Computed values

Compound; Space group; Case; Method; D(E) averaged from about 0.4 eV below to about 0.4 eV above E_F [states/eV per atom]
trigonal N3Ti2Zr; #164; substitutional Nb impurity at the Zr site, 1 out of 4; PW91; 0.387